crystal; symmetry; system; method; result
Nb3S7; P-6; -; GGA-PBE; net magnetic moment μ 0.0 μ_B/atom
Sr4CN2Te3; R-3m; -; a learned potential, on a structure that the potential relaxed and DFT didn't; "volume after relaxation with a machine-learning interatomic potential instead of DFT 28.27 Å³ per atom; energy of formation ΔEf from a machine-learned interatomic potential at the geometry optimized with that potential rather than DFT -1.520 eV/atom; machine-learned force field energy above the hull of competing phases (MLFF-optimised geometry, not optimised by DFT) 52 meV/atom"
Li2MgS2; P-3m1; -; HSE06; theoretical Eg 4.6 eV
YRu2; P63/mmc; -; r²SCAN; unsigned degree of spin polarisation at EF 11 %
(10-12) YAuSi surface; P63mc; -; GGA-PBE; E_surf 1.1 J m⁻²
K3BP2; Immm; -; G₀W₀@r2SCAN; "minimum direct band gap Eg (G0W0 on r2SCAN) 3.49 eV; smallest vertical gap minus band gap by single-shot GW on r2SCAN orbitals 0.46 eV"
Ba2CdAs2; I4/mmm; -; HSE06; theoretical direct band gap 1.04 eV
HfNBr; Pmmn; -; DD-r2SCANH with spin-orbit coupling; theoretical Eg 3.9 eV
chalcopyrite AgAlS2; -; phosphorus on the sulfur site; r2SCAN, against HSE06's band edges; "defect donor level below the conduction band edge 2.69 eV; EA − EV of the dopant 1.55 eV; depth of the defect's deepest level from the nearer band edge 1.55 eV"
Gd3Y2Pt2Pb; I-42m; species: H2; r²SCAN; "exothermicity of the H2 uptake reaction 2.10 eV per molecule; relative mass taken up as H2 in the first step 0.09 %"
magnesium-doped InAs containing 47 mol% GaAs, with a dopant concentration of 10^18.1 cm⁻³, grown at 600 °C and anion share 0.55; -; -; r2SCAN; "log₁₀ of the valence-band hole concentration in cm⁻³ 18.07; acceptor transition level relative to the VBM 0.0176 eV; supersaturation in energy terms -0.285 eV"
SrGaSiH; P3m1; -; r²SCAN; "crystallographic density Dx 4.13 g cm⁻³; signed distance to the hull of all other phases (positive above) -18 meV/atom; cohesive energy 3.42 eV/atom"